Computed values

1. TaMn [Pm-3m, #221]: DFT (PBEsol) net magnetization 0.00 Bohr magnetons per atom